{"compound": "rhombohedral Y₂CS", "space_group": "R3̄m, rhombohedral", "system": "at 300 K", "method": "r2SCAN", "lattice thermal conductivity within one 100 nm grain (a) [W/(m K)]": 9.6, "lattice thermal conductivity within one 100 nm grain (b) [W/(m K)]": 9.6, "lattice thermal conductivity within one 100 nm grain (c) [W/(m K)]": 5.2}
{"compound": "hexagonal La₂Si₃O₉", "space_group": "P6₃/m, hexagonal", "system": "at 600 K", "method": "r2SCAN", "lattice thermal conductivity within one 100 nm grain (a) [W/(m K)]": 1.6, "lattice thermal conductivity within one 100 nm grain (b) [W/(m K)]": 1.6, "lattice thermal conductivity within one 100 nm grain (c) [W/(m K)]": 1.5}
{"compound": "tetragonal BaCa₄Co₂N₄", "space_group": "P4/ncc, tetragonal", "system": "at 300 K", "method": "r2SCAN", "lattice thermal conductivity within one 100 nm grain (a) [W/(m K)]": 2.2, "lattice thermal conductivity within one 100 nm grain (b) [W/(m K)]": 2.2, "lattice thermal conductivity within one 100 nm grain (c) [W/(m K)]": 3.7}
{"compound": "MgMnN2", "space_group": "R-3m", "system": "at 600 K", "method": "r2SCAN", "lattice thermal conductivity within one 100 nm grain (a) [W/(m K)]": 13, "lattice thermal conductivity within one 100 nm grain (b) [W/(m K)]": 13, "lattice thermal conductivity within one 100 nm grain (c) [W/(m K)]": 6.8}
{"compound": "monoclinic Ba₂GaSbO", "space_group": "P2₁/m, monoclinic", "system": "at 300 K", "method": "r2SCAN+rVV10", "lattice thermal conductivity within one 100 nm grain (a) [W/(m K)]": 1.5, "lattice thermal conductivity within one 100 nm grain (b) [W/(m K)]": 2.4, "lattice thermal conductivity within one 100 nm grain (c) [W/(m K)]": 1.3}
{"compound": "ZnGeF6", "space_group": "R-3", "system": "at 300 K", "method": "r2SCAN", "lattice thermal conductivity within one 100 nm grain (a) [W/(m K)]": 3.9, "lattice thermal conductivity within one 100 nm grain (b) [W/(m K)]": 3.9, "lattice thermal conductivity within one 100 nm grain (c) [W/(m K)]": 5.1}
{"compound": "triclinic MgAl₂VO₆", "space_group": "P1, triclinic", "system": "at 600 K", "method": "r2SCAN+U", "lattice thermal conductivity within one 100 nm grain (a) [W/(m K)]": 5.4, "lattice thermal conductivity within one 100 nm grain (b) [W/(m K)]": 4.9, "lattice thermal conductivity within one 100 nm grain (c) [W/(m K)]": 5.0}
{"compound": "tetragonal MgGaN", "space_group": "P4/nmm, tetragonal", "system": "at 600 K", "method": "r2SCAN", "remark": "metallic, and in good metals electrons carry most of the heat; the lattice part leaves out scattering by electrons, so may be too high", "lattice thermal conductivity within one 100 nm grain (a) [W/(m K)]": 4.1, "lattice thermal conductivity within one 100 nm grain (b) [W/(m K)]": 4.1, "lattice thermal conductivity within one 100 nm grain (c) [W/(m K)]": 2.9}
{"compound": "tetragonal MgP₂", "space_group": "P4₃2₁2, tetragonal", "system": "at 300 K", "method": "r2SCAN", "lattice thermal conductivity within one 100 nm grain (a) [W/(m K)]": 5.7, "lattice thermal conductivity within one 100 nm grain (b) [W/(m K)]": 5.7, "lattice thermal conductivity within one 100 nm grain (c) [W/(m K)]": 3.3}
{"compound": "monoclinic Li₅TaO₅", "space_group": "C2/m, monoclinic", "system": "at 300 K", "method": "r2SCAN", "lattice thermal conductivity within one 100 nm grain (a) [W/(m K)]": 2.6, "lattice thermal conductivity within one 100 nm grain (b) [W/(m K)]": 6.1, "lattice thermal conductivity within one 100 nm grain (c) [W/(m K)]": 2.9}
{"compound": "monoclinic K₃GaO₃", "space_group": "C2/m, monoclinic", "system": "at 300 K", "method": "r2SCAN", "lattice thermal conductivity within one 100 nm grain (a) [W/(m K)]": 1.6, "lattice thermal conductivity within one 100 nm grain (b) [W/(m K)]": 1.0, "lattice thermal conductivity within one 100 nm grain (c) [W/(m K)]": 1.1}
{"compound": "rhombohedral Sr₂InRh₃O₈", "space_group": "R3m, rhombohedral", "system": "at 300 K", "method": "r2SCAN", "lattice thermal conductivity within one 100 nm grain (a) [W/(m K)]": 2.9, "lattice thermal conductivity within one 100 nm grain (b) [W/(m K)]": 2.9, "lattice thermal conductivity within one 100 nm grain (c) [W/(m K)]": 1.1}
{"compound": "monoclinic Ca₅MnO₆", "space_group": "C2/m, monoclinic", "system": "at 300 K", "method": "r2SCAN+U", "lattice thermal conductivity within one 100 nm grain (a) [W/(m K)]": 3.4, "lattice thermal conductivity within one 100 nm grain (b) [W/(m K)]": 5.0, "lattice thermal conductivity within one 100 nm grain (c) [W/(m K)]": 3.9}
{"compound": "tetragonal BaMg₂Sb₂", "space_group": "I4/mmm, tetragonal", "system": "at 600 K", "method": "r2SCAN+rVV10", "lattice thermal conductivity within one 100 nm grain (a) [W/(m K)]": 1.2, "lattice thermal conductivity within one 100 nm grain (b) [W/(m K)]": 1.2, "lattice thermal conductivity within one 100 nm grain (c) [W/(m K)]": 0.50}
{"compound": "triclinic LaO₂", "space_group": "P1̄, triclinic", "system": "at 300 K", "method": "r2SCAN", "lattice thermal conductivity within one 100 nm grain (a) [W/(m K)]": 3.0, "lattice thermal conductivity within one 100 nm grain (b) [W/(m K)]": 2.2, "lattice thermal conductivity within one 100 nm grain (c) [W/(m K)]": 2.3}
{"compound": "YAlGeO5", "space_group": "Pbam", "system": "at 300 K", "method": "r2SCAN", "lattice thermal conductivity within one 100 nm grain (a) [W/(m K)]": 5.4, "lattice thermal conductivity within one 100 nm grain (b) [W/(m K)]": 7.0, "lattice thermal conductivity within one 100 nm grain (c) [W/(m K)]": 7.7}
{"compound": "tetragonal ZnBeSe₂", "space_group": "P4̄m2, tetragonal", "system": "at 600 K", "method": "r2SCAN", "lattice thermal conductivity within one 100 nm grain (a) [W/(m K)]": 7.0, "lattice thermal conductivity within one 100 nm grain (b) [W/(m K)]": 7.0, "lattice thermal conductivity within one 100 nm grain (c) [W/(m K)]": 4.6}
{"compound": "CaCl2-type PtO₂", "system": "at 600 K", "method": "r2SCAN", "lattice thermal conductivity within one 100 nm grain (a) [W/(m K)]": 23, "lattice thermal conductivity within one 100 nm grain (b) [W/(m K)]": 21, "lattice thermal conductivity within one 100 nm grain (c) [W/(m K)]": 45}
{"compound": "PrCrO3", "space_group": "Pnma", "system": "at 300 K", "method": "r2SCAN+U", "lattice thermal conductivity within one 100 nm grain (a) [W/(m K)]": 4.2, "lattice thermal conductivity within one 100 nm grain (b) [W/(m K)]": 4.2, "lattice thermal conductivity within one 100 nm grain (c) [W/(m K)]": 4.4}
{"compound": "trigonal BaPtRuO₆", "space_group": "P312, trigonal", "system": "at 600 K", "method": "r2SCAN", "remark": "metallic, and in good metals electrons carry most of the heat; the lattice part leaves out scattering by electrons, so may be too high", "lattice thermal conductivity within one 100 nm grain (a) [W/(m K)]": 2.8, "lattice thermal conductivity within one 100 nm grain (b) [W/(m K)]": 2.8, "lattice thermal conductivity within one 100 nm grain (c) [W/(m K)]": 1.1}
{"compound": "SrZnB2O5", "space_group": "C2", "system": "at 300 K", "method": "r2SCAN", "lattice thermal conductivity within one 100 nm grain (a) [W/(m K)]": 3.1, "lattice thermal conductivity within one 100 nm grain (b) [W/(m K)]": 2.2, "lattice thermal conductivity within one 100 nm grain (c) [W/(m K)]": 1.7}
{"compound": "trigonal Ca₂MgS₃", "space_group": "P3̄m1, trigonal", "system": "at 600 K", "method": "r2SCAN", "lattice thermal conductivity within one 100 nm grain (a) [W/(m K)]": 3.4, "lattice thermal conductivity within one 100 nm grain (b) [W/(m K)]": 3.4, "lattice thermal conductivity within one 100 nm grain (c) [W/(m K)]": 3.7}
{"compound": "rhombohedral HfH₂S", "space_group": "R3m, rhombohedral", "system": "at 300 K", "method": "r2SCAN", "lattice thermal conductivity within one 100 nm grain (a) [W/(m K)]": 16, "lattice thermal conductivity within one 100 nm grain (b) [W/(m K)]": 16, "lattice thermal conductivity within one 100 nm grain (c) [W/(m K)]": 11}
{"compound": "monoclinic NiTi₂O₂(PO₄)₂", "space_group": "P2₁/c, monoclinic", "system": "at 600 K", "method": "r2SCAN+U", "lattice thermal conductivity within one 100 nm grain (a) [W/(m K)]": 2.9, "lattice thermal conductivity within one 100 nm grain (b) [W/(m K)]": 2.6, "lattice thermal conductivity within one 100 nm grain (c) [W/(m K)]": 2.6}